formula & space group & case & theory & remark & surface energy σ [J/m²] \\
\hline
SrZn2InGa & Imm2 & (100) surface plane, 8.7-Å-thick slab & BLYP & doubtful: it includes the strain energy of another functional's geometry & 0.65 \\
BeZn3S4 & I-42m & (100) surface plane, 13.1-Å-thick slab & r2SCAN+rVV10 & - & 1.64 \\
Y3Cu4Zn2 & C2/m & (110) surface plane, 11.6-Å-thick slab & r2SCAN+rVV10 & doubtful: it includes the strain energy of another functional's geometry & 1.53 \\
Ca2RuSi2 & C2/m & (010) surface plane, 8.5-Å-thick slab & HSE06 & doubtful: it includes the strain energy of another functional's geometry & 1.25 \\
LaNiSi2 & R-3m & (11-20) surface plane, 7.8-Å-thick slab & r2SCAN & - & 1.23 \\
Ba2GaSnAs & P21/m & (010) surface plane, 6.9-Å-thick slab & r2SCAN & - & 0.69 \\
LaFeSi3 & I4mm & (100) surface plane, 6.2-Å-thick slab & HSE06 & doubtful: it includes the strain energy of another functional's geometry & 1.45 \\
V4Au2CN & P-3m1 & (10-10) surface plane, 12.6-Å-thick slab & PET-OMat-S (machine-learned potential) & - & 2.18 \\
Al2B2P3Sb & R3m & (11-20) surface plane, 7.3-Å-thick slab & HSE06 & doubtful: it includes the strain energy of another functional's geometry & 0.84 \\
TaNb2Al & P4/mmm & (110) surface plane, 11.9-Å-thick slab & HSE06 & doubtful: it includes the strain energy of another functional's geometry & 2.39 \\
In2Ga3N3As2 & Cm & (010) surface plane, 5.4-Å-thick slab & HISS & doubtful: it includes the strain energy of another functional's geometry & 0.80 \\
Tl2HfSe3 & P21/m & (010) surface, 4.0 Å film & BLYP & doubtful: it includes the strain energy of another functional's geometry & 0.03 \\
Sc3Pt2In & P4/mmm & (101) surface, 12.6 Å film & r2SCAN & - & 1.51 \\
Cr2GaN & R3m & (11-20) surface plane, 4.2-Å-thick slab & GAM & doubtful: it includes the strain energy of another functional's geometry & 1.58 \\
NbNiAl2 & P4/mmm & (110) surface plane, 10.1-Å-thick slab & BLYP & doubtful: it includes the strain energy of another functional's geometry & 1.14 \\
ZrRhCuIn & F-43m & (110) surface plane, 11.3-Å-thick slab & PBEsol & - & 1.62 \\
Ti2NbB4 & Immm & (010) surface plane, 8.1-Å-thick slab & r2SCAN+SOC & doubtful: it includes the strain energy of another functional's geometry & 3.86 \\
Ti2In2N & R-3m & (11-20) surface, 10.9 Å film & SG4 & doubtful: it includes the strain energy of another functional's geometry & 1.48 \\
SrScHfPt2 & I-4m2 & (100) surface plane, 4.5-Å-thick slab & mBEEF & doubtful: it includes the strain energy of another functional's geometry & 1.15 \\
Fe8Al2Si & C2/m & (100) surface plane, 5.0-Å-thick slab & PBEsol & - & 2.61 \\
Ag2GeS2Se & Cmc21 & (100) surface plane, 5.9-Å-thick slab & PBEsol & - & 0.21 \\
Ba2In6Sn & P-3m1 & (11-20) surface plane, 13.5-Å-thick slab & PET-OMat-S (machine-learned potential) & - & 0.43 \\
Zr6Ga2Al & P-62m & (10-10) surface plane, 6.5-Å-thick slab & r2SCAN+SOC & doubtful: it includes the strain energy of another functional's geometry & 1.96 \\
IrGe2 & Fm-3m & (110) surface, 4.2 Å film & r2SCAN+SOC & doubtful: it includes the strain energy of another functional's geometry & 1.08 \\